DFT results

- amorphous InGaZnO4, O atom (bonded to 2 In, 1 Ga and 1 Zn; 2.61 Å from the defect) at an O vacancy holding one H (charge +1; as H on metal; the missing O was bonded to 1 In, 2 Ga and 1 Zn; nearest metals Ga at 1.9 Å, Zn at 2.1 Å, In at 2.3 Å, Ga at 2.5 Å and Ga at 2.9 Å): r²SCAN (remark: such values missed their lab check; a learned potential made the glass) electric quadrupole coupling constant C_Q of the O-17 nucleus 5.62 MHz, EFG asymmetry parameter η 0.57
- α-quartz silica [P3_221], complex of Ge incorporated on the Si sublattice and P incorporated on the Si sublattice, charge +1: r²SCAN Bader atomic charge at a single O site (distance to defect centre: 2.9 Å) -1.44 e, Bader atomic charge at a single Si site (distance to defect centre: 3.4 Å) 3.26 e, Bader atomic charge at a single Si site (distance to defect centre: 3.5 Å) 3.26 e, mean Bader charge per atom for 2 Si atoms lying 3.8 Å from the defect center 3.25 e, Bader atomic charge at a single Si site (distance to defect centre: 4.1 Å) 3.26 e, Bader atomic charge at a single Si site (distance to defect centre: 4.4 Å) 3.25 e